First-principles data

[harmonic transition-state theory on r2SCAN+rVV10//rev-vdW-DF2] surface decomposition of SiClF2* to SiF2* + Cl* on the Si termination of Mo5Si3(110) (remark: the same calculation in rev-vdW-DF2 missed its lab check on barriers): log10 of the forward rate coefficient in s⁻¹ at 200 °C = 9.3, log10 of the forward rate coefficient in s⁻¹ at 300 °C = 9.9, log10 of the forward rate coefficient in s⁻¹ at 400 °C = 10.4, common logarithm of the rate constant of the back reaction in s⁻¹ per site, at 300 °C and unit coverages = 4.2
[HISS] a-InGaZnO4 containing one excess H2O as molecular water or two hydroxyls, at a site beside a void where it rests at charge 0 as two hydroxyls, with O bonded to Ga at 1.96 Å, Zn at 2.12 Å, In at 2.40 Å, and O bonded to Ga at 1.98 Å, Zn at 1.99 Å, Fermi level at the conduction band minimum, against water vapour (remark: a learned potential made the glass; not checked against measurements, and a related check on crystals missed; without dispersion; one site in one model): formation energy at charge 0 = -0.97 eV
[r2SCAN+rVV10] vitreous Si4O5N2, one Xe atom, solute at rest in its lowest-energy site in one amorphous cell, centred 3.17 Å from the nearest atom of the solute-free host, minimum solute–host separation r(Xe–O) = 3.25 Å (remark: a learned potential made the glass): Bader atomic charge Q(Xe) = 0.05 e, maximum atomic displacement of the glass = 0.09 Å, host strain energy = 0.04 eV
[PBE0-D3(BJ)] gas-phase reaction SbH2(NHMe) → SbH3 + HN=CH2: modulus of the imaginary harmonic frequency of the transition structure = 856 cm-1, transition-state C-H bond length (bond being broken) = 2.065 Å, transition-state Sb-N bond length (bond being broken) = 2.171 Å, RTS(Sb-H) for bond formation = 2.097 Å
[rev-vdW-DF2] Co(tmeda)(C2H4)Cl adsorbed on Al/Co-terminated CoAl(110), tmeda: tetramethylethylenediamine (remark: a pose with a barely broken bond is lower; some starts fell apart, so it may be short-lived): net Bader charge of the adsorbate = -1.49 e, adsorption-induced work function shift Δφ for a surface area of 1.6 nm² per adsorbate = -1.45 eV, upper end of the adsorbate's harmonic vibrational spectrum = 3053 cm-1
[B2GP-PLYP-D3(BJ)//ωB97X-D3(BJ)] gaseous Mg(NHMe)2, name: bis(methylamido)magnesium (remark: not checked against measurements): vertical ionisation energy (VIE) = 7.95 eV, IE_ad = 7.67 eV, EA (adiabatic) = 0.27 eV, VDE of the anion = 0.80 eV
[r2SCAN on r2SCAN+rVV10 geometries] amorphous SiOCN with 11% H (modelled as Si40O40N18C10H14), one Xe atom, at one cell's lowest site, centred 2.82 Å from the nearest atom of the undisturbed glass, closest contact Xe to H 2.84 Å (remark: not checked against measurements; the glass is a bond-switching model): incorporation energy E_inc (free-gas reference, negative means bound) = 0.18 eV
[r2SCAN+rVV10] HfI4 on an initially clean (110) surface of RuO2, non-dissociative adsorption, θ = 0.85 nm⁻² (remark: this method missed its lab check; the slab's magnetism is unchecked; the slab's magnetism is probably much exaggerated; at best metastable, as a reacted form is lower in r2SCAN+rVV10): adsorption energy, defined as E(adsorbate/surface) − E(surface) − E(free adsorbate) = -4.07 eV
[(RPA+rSE)@PBEsol//r2SCAN+rVV10] rearranged configuration of a-SiO2 with surface OH after HCl adsorption at 5.5 molecules/nm², reaction HCl(g) → HCl(surface, split or whole), lateral cell area of 1.45 nm² (remark: not checked against measurements; a rebuilt layer, which a real surface needn't reach; one patch of a glass that a learned potential made): mean ΔE_rxn from zero up to this coverage = -0.35 eV
[scalar-relativistic Hartree-Fock] neutral Sn atom interacting with a neutral Lu atom in vacuum, zero of energy at infinitely separated atoms, lowest electronic state obtained (remark: not checked against measurements): interatomic potential at 0.4 Å = 7911.2 eV, interatomic potential at 0.45 Å = 5440.9 eV, interatomic potential at 0.5 Å = 3842.5 eV, interatomic potential at 0.6 Å = 2074.1 eV, interatomic potential at 0.7 Å = 1187.8 eV, interatomic potential at 0.8 Å = 699.0 eV
[r2SCAN+rVV10] isolated N adatom on Ir(111): shortest distance to an Ir atom at the transition state of the lowest-barrier hop = 1.86 Å, adatom height at the transition state of the easiest hop, relative to the clean surface's outermost atom = 1.35 Å, Bader charge at the transition state for the most favourable hop = -0.69 e, size of the adatom's Hirshfeld spin moment at the activated state of the easiest hop = 0.00 μ_B
[PBE0-D3(BJ)/SMD//B3LYP-D4] the aqueous cleavage of the Ge-H bond of GeH(GeH3)2-H (a cluster model of germanium) by HF2⁻, 4 further explicit waters, etchant at 1 mol/L, direct path with no adduct (remark: this method missed its lab check): relative Gibbs energy of the pre-reactive complex (25 °C, separated reactants as zero) = 25.5 kJ/mol, Gibbs energy of activation Δ‡G from separated reactants (germanium–fluorine bond formation, germanium–hydrogen bond cleavage and hydrogen transfer, T = 25 °C) = 133.8 kJ/mol, relative free energy of the product complex (PC) at 25 °C, with the sum of the isolated reactants set to zero = 36.4 kJ/mol